initially bare a-HfO<sub>2</sub> after replacement of 2.5 O/nm² with Cl (2 Cl per O replaced), surface unit cell of 1.20 nm² by r2SCAN+rVV10 (remark: a rebuilt layer, which a real surface needn't reach; one patch of a glass that a learned potential made) → N<sub>broken</sub> (back bonds, per cell) 3